Computed values

O$_6$RuSr$_2$Tl in Fm$\bar{3}$m was studied in HSE12s (remark: not the ground state), where its directionally averaged hole effective mass (harmonic mean) equals 1.891 m0 and its largest on-site spin moment equals 1.933 μB.
Ba$_4$BrHN$_2$ in R$\bar{3}$m ((0001)-plane biaxial strain: +1.5%) was studied in DFT-PBEsol, where its cell volume per atom equals 26.0 Å^3/atom.
FeRuSi$_8$ in Cmmm was studied in DFT (LDA), where its theoretical VBM–CBM gap equals 0.00 eV.
Ge$_2$NiPtSi$_2$ in R$\bar{3}$m was studied in PBEsol+DMFT, where its largest local d moment surviving at long times in the paramagnet equals 0.019 μB, its highest instantaneous on-site magnetic moment of the d electrons equals 0.988 μB and its quasiparticle mass enhancement equals 1.057.
SeTe$_5$Ti$_3$ in R3 was studied in rVV10, where its formation energy from the elements equals -0.72 eV per atom.
Within r2SCAN+rVV10, ordered Bi₂Te₂Se₀.₅S₀.₅ in P2/m, no. 10 is found to have a theoretical minimum direct band gap of 0.554 eV.
Within PBEsol+D3, β-HgS in F$\bar{4}$3m (-0.5% [001] uniaxial strain) (remark: doubtful: the differences between the cells may be largely numerical noise or rounding) is found to have a lowest optical phonon frequency at Γ (imaginary shown as negative) of 215.0 cm⁻¹.
Within PBE0, BaGa₂SeSTe₂ in Ama2, no. 40 (remark: doubtful: it includes the strain energy of another functional's geometry) is found to have a mixing enthalpy with respect to Cccm BaGa$_2$Se$_2$Te$_2$ and Cccm BaGa$_2$S$_2$Te$_2$ of 0.982 meV/atom.
Within DFT-r2SCAN, GeSi in P6$_3$/mmc is found to have a cell volume per atom of 17.8 Å^3/atom.
Within DFT-r2SCAN, Sr4N2ClI in R-3m is found to have a formation energy from the elements of -1.54 eV per atom.
Within PET-MAD-S 1.6 (machine-learned potential), SrCaAu2Zn in Imm2 (-1% uniaxial strain along [001]) (remark: without LO-TO splitting) is found to have an ω$_{max}$(Γ) of 167 cm⁻¹.
Within DFT-r2SCAN, Br$_8$CaRa$_2$Sr in C2/m (+2% [010] uniaxial strain) is found to have a theoretical VBM–CBM gap of 4.59 eV.
CGeSn$_4$ in Cm (P = 1.5 GPa) was studied in DFT-r2SCAN (remark: without LO-TO splitting), where its ω$_{max}$(Γ) equals 610 cm⁻¹.
L12 AgPt$_3$ (-1.6% [001] uniaxial strain) was studied in DFT-r2SCAN, where its lowest optical phonon frequency at Γ (imaginary shown as negative) equals 115.5 cm⁻¹.
Cd$_2$GeP$_4$Sn in I$\bar{4}$ (+3.6% (100) biaxial strain, out-of-plane dimension fixed) was studied in MACE-MPA-0+D3(BJ) (machine-learned potential) (remark: without LO-TO splitting), where its ω$_{max}$(Γ) equals 294 cm⁻¹.
Within DFT-PBEsol, Hg$_5$Mg$_2$Te$_7$ in R3m is found to have a theoretical VBM–CBM gap of 0.00 eV.
Within PBEsol+DMFT, Ni$_2$TeY$_2$ in P$\bar{6}$m2 is found to have a largest local d moment surviving at long times in the paramagnet of 0.106 μB, a highest instantaneous on-site magnetic moment of the d electrons of 1.009 μB and a quasiparticle mass enhancement of 1.206.
Within PET-OMat-S (machine-learned potential), Al$_2$InNP$_2$ in Imm2 is found to have a formation energy from the elements of -0.55 eV per atom.
HfPd$_2$Zr$_3$ in P4mm (P = 8 GPa) was studied in r2SCAN+SOC, where its average DOS within approximately ±0.2 eV of the Fermi level equals 0.597 states/eV per atom.
Al$_2$GaN$_4$Sc in P$\bar{4}$2m ((001)-plane biaxial strain: +0.5%) was studied in DFT-PBEsol, where its energy difference ΔE with respect to the unstrained lattice equals 0.336 meV/atom and its avg. in-plane stress (+ = tension) equals 0.966 GPa.
Within DFT-PBEsol, AgCMnSc$_2$ in P4/mmm (+0.5% [001] uniaxial strain) is found to have a cell volume per atom of 15.5 Å^3/atom.
Within DFT (LDA), Y4InGa3Se2 in Pm (remark: doubtful: it includes the strain energy of another functional's geometry) is found to have a formation energy from the elements of -1.18 eV per atom.
PdZn$_3$ in P6$_3$/mmc was studied in DFT-r2SCAN, where its formation energy from the elements equals -0.35 eV per atom.
Within SOGGA, CuAg in P6/mmm is found to have an average DOS within approximately ±0.2 eV of the Fermi level of 0.316 states/eV per atom, a Hill-averaged shear modulus G$_H$ of 34.93 GPa, an aggregate Young's modulus Y (VRH) of 94.85 GPa, a c$_{11}$ of 175.8 GPa, a c$_{12}$ of 101.3 GPa and a c$_{13}$ of 67.11 GPa.
Nb6PdAu in Pm-3 was studied in DFT (LDA), where its theoretical VBM–CBM gap equals 0.00 eV.
SrSn4S5 in Immm was studied in DFT (LDA), where its theoretical VBM–CBM gap equals 0.26 eV.
In experiments on unstrained Bi4GeTe7 (P-3m1), the band gap is 0.21 eV (electrical resistivity). Bi$_4$GeTe$_7$ in P$\bar{3}$m1 (shear strain of +1.5% between the [1$\bar{1}$00] and [0001] directions) was studied in BEEF-vdW, where its theoretical minimum direct band gap equals 0.680 eV.
Mg$_3$S$_2$Se$_3$TeZn$_3$ in Cm was studied in DFT-HSE06, where its theoretical VBM–CBM gap equals 2.23 eV.
MoAs2 in P63/mmc (on the lattice of CrAs2) was studied in DFT-r2SCAN, where its average DOS within approximately ±0.2 eV of the Fermi level equals 0.124 states/eV per atom.
CY$_3$ in R$\bar{3}$m was studied in DFT-HSE06 (remark: doubtful: it includes the strain energy of another functional's geometry), where its formation energy from the elements equals -0.22 eV per atom.
Cu2In2SnSb in P-4m2 was studied in DFT-r2SCAN, where its phonon-limited basal-plane resistivity at 300 K equals 11.42 uOhm cm, its phonon contribution to the c-axis resistivity at 300 K equals 11.06 uOhm cm, its λ equals 0.405 and its mean free path of electrons at 300 K equals 11.61 nm.
Within SCAN, ScSbO4 in Cmmm is found to have a directionally averaged hole effective mass (harmonic mean) of 1.675 m0.